Simulation summary

DFT (PBEsol) gives monolayer GeSe in the SnS structure (armchair-direction strain of +4%, laterally clamped, geometry optimization from a polar state) (remark: not checked against measurements) a unit-cell length along the armchair direction of 4.233 Å, a zigzag-direction cell parameter of 3.943 Å, a thickness t between the top and bottom planes of atoms of 2.58 Å, a polar metal displacement (armchair direction) of 0.348 Å, an in-plane 2D polarization of 351 pC/m and an effective charge per metal atom averaged over the polar displacement of 5.3 e.

ωB97X-D3(BJ) predicts that the transition state of the gas-phase protolysis Ir(acac)(CO)2 + HCl → IrCl(CO)2 + Hacac (singlet path; Hacac: acetylacetone (enol), acac: acetylacetonate) has an imaginary-mode wavenumber (magnitude) of 448 cm^-1 and a Hirshfeld partial charge summed over the first reactant's atoms of 0.19 e.

LC-ωPBE-D3(BJ)/SMD//B3LYP-D4 with no outer waters and a literature proton hydration energy gives the reaction [Zr(OH)4(H2O)2] + Br⁻ + H⁺ ⇌ [ZrBr(OH)3(H2O)2] + H2O in aqueous solution (remark: not checked against measurements, and ωB97M-V/SMD's mean absolute error on binding constants is 8.1 log units) a base-10 logarithm of the equilibrium constant at 25 °C of 9.4.

r2SCAN meta-GGA gives Li_i in m-O2Zr (remark: this charge state isn't settled) a nearest-neighbour distance dNN of Li (neighbour: O), charge 0 of 1.81 Å and a nearest-neighbour distance dNN of Li (neighbour: O), charge -1 of 1.83 Å.

HSE06 ΔSCF on r²SCAN+rVV10 geometries gives an N atom (in C3H9AlNO; bonded to 2 H and Al; accepting an H bond from O) of the adsorbed product of the step O-AlMe(OiPr)* + NH3 → O-Al(NH2)(OiPr)* + CH4 (earlier: AlMe2(OiPr) monomer binds at O-H and loses Me as CH4) on α-cristobalite SiO2(101) surface with 4.9 single silanol groups per nm² (at a coverage of 0.61/nm²) (remark: its lab check passed, but had no case like this; the product may have lower forms) a N 1s BE (vs. E_vac of the adsorbate-free surface, one-point calibration to experiment) of 404.03 eV.

r²SCAN+rVV10 predicts that SiH2(NHtBu)2 adsorbed on β-Si3N4(0001) with 6.0 NH2 and 6.0 NH per nm² (adsorbed as the whole molecule, 0.67 per square nanometre) has an adsorption-induced deformation energy of the surface of 0.12 eV, an adsorbate contribution to the deformation energy of 0.13 eV, an adsorbate-surface interaction energy E_int at the adsorbed geometry of -0.96 eV and a dispersion component of the adsorption energy from the nonlocal correlation functional of -0.50 eV.

ωB97X-D3(BJ) predicts that gaseous SeH⁺ (triplet, cation of: selenium monohydride) has a Se Hirshfeld charge of 0.85 e, a H Hirshfeld charge of 0.15 e, a Hirshfeld spin density on Se of 1.96 and a Hirshfeld spin density on H of 0.04.

HSE06 hybrid DFT gives the F_O–N_i pair in monoclinic HfO2 in P2_1/c (lowest-energy structure taken separately for each charge) (remark: the pair may not be bound; the supercell may bias an open shell's anisotropy; not checked against measurements) a lowest principal value of the force dipole tensor at defect charge q = +3, Fermi level at the top of the valence band (positive when it dilates the crystal) of 2.6 eV, a middle principal elastic dipole moment at charge +3, Fermi level at VBM (sign convention: positive expands the crystal) of 13.0 eV and an elastic dipole tensor, max. principal value (q = +3, EF at VBM, > 0 for expansion) of 15.1 eV.

PBE0-D3(BJ)//ωB97X-D3(BJ) gives the gas-phase dissociation SiMe2F(NHSiMe3) → SiMe2F + NHSiMe3 (remark: not checked against measurements) a bond dissociation energy at 0 K of 4.95 eV.

r²SCAN ΔSCF on r²SCAN+rVV10 geometries predicts that a surface Ru atom (bonded to H, O and 9 Ru; 1.1 Å below the adsorbate-free surface's top heavy atom; one of 2 alike) beside reacted PH3 (split into PH2 (on Ru) and H (on Ru)) on Ru(0001)-(2×2) with 0.25 ML of O in hcp sites (at a coverage of 0.99/nm²) (remark: its lab check passed, but had no case like this; other products may be lower) has a binding energy of the Ru 3d5/2 photoemission line (zero at the Fermi level, calibrated using one measured line) of 280.06 eV, a XPS chemical shift of Ru 3d5/2 from the substrate component of 0.06 eV, an initial-state component of the Ru 3d5/2 binding energy shift with respect to the substrate line of 0.12 eV and a ΔBE_final(Ru 3d5/2) vs. substrate peak of -0.06 eV.

HISS + transition-state theory with r²SCAN prefactors gives H at an interstitial site in a-In2O3 (independent structural model 2 with 180 atoms) (remark: a learned potential made the glass; the activation energy is too high, to judge by measurements) a log D (base 10, D in cm²/s) for the +1 charge state at 100 °C of -18.5, a log D (base 10, D in cm²/s) for the +1 charge state at 200 °C of -14.9, a log D (base 10, D in cm²/s) for the +1 charge state at 300 °C of -12.6 and a log D (base 10, D in cm²/s) for the +1 charge state at 400 °C of -11.0.

binary-encounter-Bethe (BEB) theory on Hartree-Fock orbitals with an ωB97M-V threshold predicts that gaseous IrBr(CO)2 (name: bromodicarbonyliridium) (remark: not checked against measurements; Hartree-Fock's electronic state may differ from DFT's) has a 10 eV total electron ionisation (EI) cross-section of 0.0919 Å², a 12 eV total electron ionisation (EI) cross-section of 0.615 Å², a 15 eV total electron ionisation (EI) cross-section of 2.25 Å², a 20 eV total electron ionisation (EI) cross-section of 4.88 Å², a 30 eV total electron ionisation (EI) cross-section of 9.12 Å² and a 50 eV total electron ionisation (EI) cross-section of 12.8 Å².